Simulation summary

Within RPBE ΔSCF on r2SCAN+rVV10 geometries, a surface Ru atom (bonded to 9 Ru, and to 2 C of the adsorbate; level with the adsorbate-free surface's top heavy atom; one of 2 alike) beside intact adsorbed MgCp2 on bare Ru(0001) (coverage 0.99 per nm²) (remark: its lab check passed, but had no case like this; partly dissociated, with a bond stretched by over 18%) is found to have a Ru 3d5/2 core-electron binding energy (CEBE) from EF on a scale anchored to one measured line of 279.74 eV and a Ru 3d5/2 core-level shift with respect to the substrate line of -0.25 eV.